Simulation summary

1. wurtzite (B4) ZnO with a bare (10-10) surface, surface Zn atom (bonded to 3 O, and to C of the adsorbate; 0.3 Å above the adsorbate-free surface's top heavy atom) beside the adsorbed product of the step AlMe2(OiPr) → AlMe(OiPr)* + Me*, adsorption density 0.75 nm⁻²: r2SCAN+rVV10 (remark: the product may have lower forms) minimum Zn–O bond length 2.03 Å, longest Zn–O bond length 2.12 Å, r(Zn_surf–C_ads) 1.96 Å